Simulation summary

Bi3B5O12 (No. 62) | DD-r²SCANH with spin-orbit coupling | excess of the least direct gap over the band gap by DD-r2SCANH 0.07 eV
MgTa2O6 (P42/mnm) | DD-r²SCANH with spin-orbit coupling | excess of the least direct gap over the band gap by DD-r2SCANH 0.04 eV